First-principles data

Task: estimate the r2SCAN result for an O atom (bonded to 3 In; 2.02 Å from the defect) at an O vacancy (charge +2; the missing O was bonded to 2 In and 1 Zn; nearest metals In at 2.4 Å, Zn at 2.5 Å, In at 2.6 Å, In at 3.3 Å and In at 3.6 Å) in a-In–Ga–Zn–O with cation ratio In:Ga:Zn = 10:1:1 (remark: such values missed their lab check; a learned potential made the glass; the structure isn't a minimum in HSE06; includes a lasting rearrangement of the glass).
Answer: ¹⁷O quadrupolar coupling constant C_Q -3.42 MHz and quadrupolar asymmetry 0.68

Task: estimate the r²SCAN with semicore states result for an O atom (bonded to 4 In at 2.05 to 2.35 Å) in amorphous In-Zn oxide (In:Zn = 1:1) (defect-free, quenched sample 6) (remark: such values missed their lab check; a learned potential made the glass).
Answer: ¹⁷O quadrupolar coupling constant C_Q 1.98 MHz

Task: estimate the r2SCAN result for an O atom (bonded to 3 Ga and 1 Zn; to 2 Ga and 1 Zn without the defect; 2.48 Å from the defect) at an O vacancy (charge 0; the missing O was bonded to 2 Ga and 1 Zn; nearest metals Ga at 1.3 Å, Zn at 1.8 Å, Ga at 2.4 Å, Ga at 2.9 Å and Zn at 3.5 Å) in amorphous Ga-Zn oxide (Ga:Zn = 5:1) (remark: such values missed their lab check; a learned potential made the glass).
Answer: ¹⁷O quadrupolar coupling constant C_Q 3.37 MHz and quadrupolar asymmetry 0.87

Q: What does HSE06 on r²SCAN geometries give for an O atom (bonded to 2 In and 2 Zn; 3.22 Å from the defect) at an O vacancy with one H 3.5 Å away (charge -1; as H on metal; the missing O was bonded to 3 In and 1 Ga; the metals nearest to the vacant site are In at 1.6 Å, In at 1.8 Å, In at 2.2 Å, Zn at 3.5 Å and Ga at 3.6 Å) in amorphous form of InGaZnO₄ (remark: such values missed their lab check; a learned potential made the glass; metals trap two of the electrons, and in HSE06 such forms are almost never as stable as charge +1)?
A: The ¹⁷O quadrupolar coupling constant C_Q is -2.55 MHz.